Calculated properties

* Ni₃ZrGe₂Si₂ in Pm: DFT-LDA density of electronic states g(E) within roughly 0.4 eV on either side of the Fermi level 0.412 states/eV per atom
* Sn₂Au₃Mg₈ in Cmmm: r2SCAN+D3(BJ) density of electronic states g(E) within roughly 0.4 eV on either side of the Fermi level 0.285 states/eV per atom
* Ni₆TaHf in P-6m2, Pt at the Ni position (Pt(Ni)) (site 1 of 2), sublattice concentration 1/18: SOGGA density of electronic states g(E) within roughly 0.4 eV on either side of the Fermi level 0.451 states/eV per atom
* W₂Ta₅Ti₅ in C2/m: r2SCAN+SOC density of electronic states g(E) within roughly 0.4 eV on either side of the Fermi level 1.272 states/eV per atom
* karelianite (vanadium trioxide), Sn at the vanadium position (Sn(V)), sublattice concentration 1/16: HSE06 hybrid DFT density of electronic states g(E) within roughly 0.4 eV on either side of the Fermi level 0.005 states/eV per atom, net spin magnetization integrated over the cell 31 μ_B, largest single-site spin moment (m_max) 1.971 μ_B
* ordered SnMoS₃.₅Te₀.₅ in Cm: GGA-PBEsol density of electronic states g(E) within roughly 0.4 eV on either side of the Fermi level 0.404 states/eV per atom
* Y₂Ge₃ in Immm, neutral interstitial Y (Yᵢ), supercell of 25 atoms: MS-B86bl density of electronic states g(E) within roughly 0.4 eV on either side of the Fermi level 0.447 states/eV per atom
* SnAg₆Sb in P4/mmm: DFT-LDA density of electronic states g(E) within roughly 0.4 eV on either side of the Fermi level 0.276 states/eV per atom